We ran r2SCAN+rVV10 on a bilayer of α-In2Se3-type In2S3 (fourfold side down) on α-In2Se3-type In2S3 (fourfold side up) midway between AcBbA BaAcB and AcBbA CbBaC stacking (atomic planes listed from the bottom, A/B/C for anions and a/b/c for cations) (remark: not checked against measurements; a layer's own planes slip at some shifts, so it may keep its form only by symmetry) and found that its energy relative to AcBbA BaAcB stacking is 22.22 meV per unit cell and its interlayer spacing between the facing atomic planes is 3.169 Å.